Simulation summary

* Cd6SnO8 (Fm-3m), neutral O vacancy (5-fold site), supercell of 30 atoms: hybrid DFT (HSE06) computed widest gap near the Fermi level 0.221 eV, computed gap between filled and empty levels 0.221 eV